DFT results

Q: What does r2SCAN + spin-orbit coupling give for BiMn<sub>2</sub>Pt<sub>9</sub> (P4/mmm)?
A: The orbital moment of Mn for c-axis magnetisation is 0.020 μ_B, the orbital moment of Bi for c-axis magnetisation is -0.006 μ_B, the Mn orbital moment for magnetization along [110] is 0.022 μ_B and the Bi orbital moment for magnetization along [110] is 0.003 μ_B.

Q: What does r2SCAN + spin-orbit coupling give for Fe<sub>2</sub>NiPd<sub>9</sub> (P4/mmm)?
A: The orbital moment of Fe for c-axis magnetisation is 0.061 μ_B and the orbital moment of Fe for a-axis magnetisation is 0.062 μ_B.

Task: estimate the r2SCAN + spin-orbit coupling result for Ag<sub>2</sub>Pd<sub>9</sub>Pt (P4/mmm).
Answer: orbital moment of Pt for c-axis magnetisation 0.159 μ_B and Pt orbital moment for magnetization along [110] 0.244 μ_B

Q: What does r2SCAN + spin-orbit coupling give for Mn<sub>2</sub>Ni<sub>9</sub>Ta (P4/mmm)?
A: The orbital moment of Ta for c-axis magnetisation is 0.008 μ_B, the orbital moment of Mn for c-axis magnetisation is 0.015 μ_B, the orbital moment of Ta for a-axis magnetisation is 0.011 μ_B and the orbital moment of Mn for a-axis magnetisation is 0.015 μ_B.